Calculated properties

| formula | system | method | remark | result |
|---|---|---|---|---|
| isolated neutral Ni–Cs diatomic system | lowest electronic state found, head-on collision, by centre-of-mass energy | scalar-relativistic CCSD(T) | not checked against measurements | distance of closest approach (at 3 eV) 1.772 Å; distance of closest approach (at 10 eV) 1.572 Å; distance of closest approach (at 30 eV) 1.349 Å; distance of closest approach (at 100 eV) 1.092 Å; distance of closest approach (at 300 eV) 0.871 Å; distance of closest approach (at 1000 eV) 0.636 Å |
| isolated neutral Li–Pd diatomic system | lowest electronic state found, head-on collision, by centre-of-mass energy | scalar-relativistic ωB97M-V | not checked against measurements | distance of closest approach (at 1 eV) 1.547 Å; distance of closest approach (at 3 eV) 1.399 Å; distance of closest approach (at 10 eV) 1.171 Å; distance of closest approach (at 30 eV) 0.949 Å; distance of closest approach (at 100 eV) 0.705 Å; distance of closest approach (at 300 eV) 0.500 Å |